Within r²SCAN+U+rVV10, Na2MnBr2Cl2 (Cmmm) is found to have an average electron effective mass of 2.10 m_e.

Tl5UTe5 (P-1) was studied in r²SCAN+rVV10, where its average electron effective mass equals 2.70 m_e.